formula, symmetry, theory, largest spin moment on one atom [μB]
rhombohedral ZnIrF₆, "R3̄, rhombohedral", r2SCAN+D3(BJ)-ATM, 0.603